- zinc-blende aluminium phosphide, Ni replacing Al: HSE06 (remark: this method missed its lab check) max. stable charge state q 0.00 e, lower end of the stable charge-state range -1 e
- 2H-molybdenum(IV) sulfide, Be replacing Mo: DD-RSH-CAM (remark: a further charge may be stable) max. stable charge state q 0.00 e
- tetragonal lead titanium oxide (P4mm), Na replacing Pb: HSE06 (remark: not checked against measurements) max. stable charge state q 0.00 e, lower end of the stable charge-state range -1 e
- substitutional Sn on the Se site in freestanding 1T-SnSe2 monolayer: dielectric-dependent range-separated hybrid r2SCAN upper limit of the stable charge-state range 2 e, lowest accessible stable charge state q -1 e
- Al7N8Sc (Cm), Mg replacing Sc, an ordered alloy: DD-RSH-CAM (remark: a lower state may be missing; a further charge may be stable; this method missed its lab check) max. stable charge state q 1 e, lower end of the stable charge-state range -1 e
- HfZrO4 (Cmmm), Fe on Hf's site: DD-RSH-CAM (remark: this method missed its lab check) max. stable charge state q 2 e, lower end of the stable charge-state range -2 e
- monoclinic arsenic(III) selenide (P2_1/c), F interstitial: r2SCAN+rVV10 with HSE06 band edges (remark: a lower state may be missing; a further charge may be stable) max. stable charge state q 1 e, lower end of the stable charge-state range -1 e
- cuprite (dicopper oxide), Er replacing Cu: HSE06 (remark: a further charge may be stable) max. stable charge state q 2 e, lower end of the stable charge-state range 0.00 e
- MgO2Zn (Pmc2_1), As replacing Zn, an ordered alloy: r2SCAN with HSE06 band edges (remark: a further charge may be stable) max. stable charge state q 3 e, lower end of the stable charge-state range 1 e
- tetragonal hafnium dioxide, N replacing O: DD-RSH-CAM (remark: a further charge may be stable; this method missed its lab check) max. stable charge state q 5 e, lower end of the stable charge-state range -1 e
- h-BN (P63/mmc), Hf on B's site: DD-RSH-CAM (remark: this method missed its lab check) max. stable charge state q 1 e, lower end of the stable charge-state range -2 e
- zinc-blende aluminium arsenide, B replacing As: HSE06 (remark: a further charge may be stable) max. stable charge state q 0.00 e, lower end of the stable charge-state range -2 e